TiPd₅Si (001) (P4/mmm, No. 123) by DFT-r2SCAN -> work function 5.15 eV
FeZn (P4/mmm), (100) surface by DFT-r2SCAN -> work function 4.24 eV
VFe₃Si₂ (001) (C2/m, No. 12) by DFT-r2SCAN -> work function 3.83 eV
Ti₃Zn₂O (310) (P4₁32, No. 213) by DFT-r2SCAN -> work function 3.87 eV
Nb₂VC₂ (201) (C2/m, No. 12) by DFT-PBEsol -> work function 3.48 eV
AgSn₂Sb₃ (130) (Immm, No. 71) by DFT-r2SCAN -> work function 4.42 eV
Hf₂CuGe₄ (171) (Cmcm, No. 63) by DFT-r2SCAN -> work function 4.50 eV
WMo (Cmmm), (131) surface by DFT-PBEsol -> work function 4.29 eV
TlAgTe₂ (103) (P4/nmm, No. 129) by r2SCAN+rVV10 -> work function 4.91 eV
β-DyAl3 (R-3m), (01-15) surface by DFT-r2SCAN -> work function 4.20 eV
YPd2O4 (I41/a), (211) surface by DFT-r2SCAN -> work function 5.01 eV
HfTi3 (P63/mmc), (0001) surface by DFT-PBEsol -> work function 4.44 eV
NiAs-type titanium monoantimonide (101̄2) (P6₃/mmc, No. 194) by DFT-r2SCAN -> work function 4.12 eV
yttrium tetraboride (221) (P4/mbm, No. 127) by r2SCAN+rVV10 -> work function 4.06 eV [expt.: YB4 (phase not stated): work function 3.45 eV (1890 K, effective work function, approximate, thermionic emission)]
Hf₃Ni₇ (11̄0) (P1̄, No. 2), nonmagnetic calculation by DFT-r2SCAN -> work function 4.29 eV
Sc₃GeS₂ (105) (Immm, No. 71) by r2SCAN+rVV10 -> work function 3.23 eV